Formula & Space group & Theory & λe-ph \\
\hline
Ti2MgN3 & P-3m1 & linear response in r2SCAN & 0.80 \\